First-principles data

At the RPBE on rescaled rev-vdW-DF2 geometries level, Ti substituting for one Mo atom in the outermost plane of stepped Mo(321) (remark: the same calculation in rev-vdW-DF2 missed its lab check on pure metals) shows a substitution energy (Ti taken from solid Ti, Mo returned to solid Mo) of -0.80 eV and a segregation energy (from the like site 4.0 Å deep, negative if this site is favored) of -0.01 eV.

According to r²SCAN+rVV10 on rescaled rev-vdW-DF2 geometries, Pd substituting for one Ru atom at a depth of 2.1 Å in Ru(0001) (remark: the same calculation in rev-vdW-DF2 missed its lab check on pure metals) has a substitution energy (Pd taken from solid Pd, Ru returned to solid Ru) of 0.83 eV and a segregation energy (from the like site 4.2 Å deep, negative if this site is favored) of 0.35 eV.

According to r²SCAN+rVV10 on rescaled rev-vdW-DF2 geometries, Al substituting for one Rh atom at a depth of 5.2 Å in Rh(110) (remark: the same calculation in rev-vdW-DF2 missed its lab check on pure metals; run without spin, though it may be magnetic) has a substitution energy (Al taken from solid Al, Rh returned to solid Rh) of -2.00 eV.

At the rev-vdW-DF2 level, Si-terminated hexagonal MoSi2(10-11) with one Mo atom 1.7 Å below the surface replaced by Ta (remark: this method missed its lab check on pure metals) shows a substitution energy (Ta taken from solid Ta, Mo returned to solid Mo) of -0.06 eV and a segregation energy (from the like site 4.6 Å deep, negative if this site is favored) of -0.13 eV.

According to RPBE on rescaled rev-vdW-DF2 geometries, stepped Ir(211) with one Ir atom at a depth of 4.6 Å replaced by S (remark: the same calculation in rev-vdW-DF2 missed its lab check on pure metals) has a substitution energy (S taken from gaseous H2S minus H2, Ir returned to solid Ir) of 2.93 eV.

At the RPBE on rescaled rev-vdW-DF2 geometries level, Al substituting for one Cu atom at a depth of 2.5 Å in Cu(110) (remark: the same calculation in rev-vdW-DF2 missed its lab check on pure metals) shows a substitution energy (Al taken from solid Al, Cu returned to solid Cu) of -0.70 eV and a segregation energy (from the like site 3.7 Å deep, negative if this site is favored) of -0.04 eV.

At the BEEF-vdW on rescaled rev-vdW-DF2 geometries level, C substituting for one Si atom at a depth of 2.8 Å in Si/Ti-terminated C54-TiSi2(131) (c > b > a cell setting, C does not stay on the site when relaxed) (remark: the same calculation in rev-vdW-DF2 missed its lab check on pure metals) shows a substitution energy (C taken from gaseous CH4 minus 2 H2, Si returned to solid Si) of 3.88 eV and a segregation energy (from the like site 4.6 Å deep, negative if this site is favored) of -0.34 eV.

At the BEEF-vdW on rescaled rev-vdW-DF2 geometries level, Ti substituting for one Si atom in the outermost atomic layer of Si-terminated CoSi2(111) (optimized geometry has Ti off its nominal site) (remark: the same calculation in rev-vdW-DF2 missed its lab check on pure metals; the thin clean slab is slightly more stable with its upper planes slid) shows a substitution energy (Ti taken from solid Ti, Si returned to solid Si) of -0.33 eV and a segregation energy (from the like site 6.1 Å deep, negative if this site is favored) of -0.17 eV.

At the BEEF-vdW on rescaled rev-vdW-DF2 geometries level, Si-terminated Mo3Si(110) with one Mo atom 1.5 Å below the surface replaced by Pt (optimized geometry has Pt off its nominal site) (remark: the same calculation in rev-vdW-DF2 missed its lab check on pure metals) shows a substitution energy (Pt taken from solid Pt, Mo returned to solid Mo) of 0.24 eV and a segregation energy (from the like site 4.1 Å deep, negative if this site is favored) of -0.89 eV.

At the RPBE on rescaled rev-vdW-DF2 geometries level, Ni/Si-terminated NiSi(111) with one Si atom in the outermost plane replaced by Cu (indices refer to a cell with b < a < c) (remark: the same calculation in rev-vdW-DF2 missed its lab check on pure metals) shows a substitution energy (Cu taken from solid Cu, Si returned to solid Si) of 0.73 eV and a segregation energy (from the like site 4.9 Å deep, negative if this site is favored) of -0.40 eV.

At the BEEF-vdW on rescaled rev-vdW-DF2 geometries level, Si-terminated NbSi2(10-12) with one Nb atom 0.7 Å below the surface replaced by Ti (remark: the same calculation in rev-vdW-DF2 missed its lab check on pure metals) shows a substitution energy (Ti taken from solid Ti, Nb returned to solid Nb) of -0.04 eV and a segregation energy (from the like site 4.1 Å deep, negative if this site is favored) of -0.14 eV.

At the r²SCAN+rVV10 on rescaled rev-vdW-DF2 geometries level, Mg in place of one Si atom 2.7 Å below the Si-terminated IrSi(011) surface (axes b < a < c) (remark: the same calculation in rev-vdW-DF2 missed its lab check on pure metals) shows a substitution energy (Mg taken from solid Mg, Si returned to solid Si) of 1.29 eV.

According to r²SCAN+rVV10 on rescaled rev-vdW-DF2 geometries, Al in place of one Si atom 3.1 Å below the Ni-terminated δ-Ni2Si(100) surface (axes b < a < c) (remark: the same calculation in rev-vdW-DF2 missed its lab check on pure metals; the clean slab may be magnetic) has a substitution energy (Al taken from solid Al, Si returned to solid Si) of 0.29 eV.